Calculated properties

DFT-PBE predicts that C substituting for N in willemite-II Si3N4 (I-43d) (1 in 16) has a total spin moment per cell of 1 μB and a maximum atom-resolved spin moment of 0.345 μB.